First-principles data

AcMn2Si2 [I4/mmm] | r2SCAN | magnetization M: 0.00 μ_B/atom
Zr2Be2Te [P-6m2] | r2SCAN | ΔEf: -0.56 eV/atom
MnHfN2 [I41/amd] | r2SCAN | ΔEf: -1.33 eV/atom
ScFeC2 [P4/nmm] | r2SCAN | atomic volume: 10.3 Å3/atom